Calculated properties

DFT (PBEsol) gives Li2Ga5 (P4/mbm) (remark: doubtful: the k-mesh, or the interpolation on it, may be too coarse) a DOS near EF (about ±0.4 eV) of 0.322 states/eV per atom.